{"formula": "isolated slab with 6 metal-atom layers built from bulk ferroelectric Pca21 HfO2 in the (010) orientation", "case": "P ∥ c, 4 H2O(ads) per face, 26 Å² cell", "xc": "r2SCAN on r2SCAN+rVV10 geometries", "remark": "the same calculation in r2SCAN+rVV10 missed its lab check", "surface energy per unit area (mean of both faces, relative to the crystal and free H2O at 0 K) [J/m²]": -0.9, "integral adsorption energy per H2O, starting from the uncovered film (negative for exothermic uptake) [eV]": -1.243}
{"formula": "isolated slab with 5 metal-atom layers built from bulk P21/c Hf0.5Zr0.5O2 in the (100) orientation", "case": "Hf and Zr alternating from plane to plane, clean and uncapped", "xc": "r2SCAN on r2SCAN+rVV10 geometries", "remark": "not checked against measurements", "surface energy per unit area (mean of both faces) [J/m²]": 2.1, "total energy relative to the bulk m-phase (P21/c) [meV per cation]": 702.9, "absolute value of the vacuum-level discontinuity across the film [eV]": 0.23}
{"formula": "isolated ZnO(11-20) slab of 10 cation planes built from the P6_3mc wurtzite phase", "case": "clean film held at +2% biaxial lattice strain", "xc": "PBEsol on r2SCAN+rVV10 geometries", "remark": "not checked against measurements", "surface energy per unit area (mean of both faces, relative to the equally strained crystal) [J/m²]": 1.0, "energy relative to the bulk wurtzite (P63mc) phase without strain [meV per cation]": 193.2, "energy of the equally strained crystal that it was cut from relative to the bulk wurtzite (P63mc) phase without strain [meV per cation]": 9.2, "absolute value of the vacuum-level discontinuity across the film [eV]": 0.01}
{"formula": "vacuum-separated ZrO2 (211) slab containing 3 cation planes and constructed from the antipolar orthorhombic structure (space group Pbca)", "case": "Miller indices referred to a 10.1 × 5.3 × 5.1 Å cell, clean surface", "xc": "PBEsol on r2SCAN+rVV10 geometries", "remark": "not checked against measurements", "surface energy per unit area (mean of both faces) [J/m²]": 1.2, "total energy relative to the bulk m-phase (P21/c) [meV per cation]": 607.1, "energy of the parent bulk crystal relative to the bulk monoclinic (P21/c) phase [meV per cation]": 41.0, "absolute value of the vacuum-level discontinuity across the film [eV]": 0.00}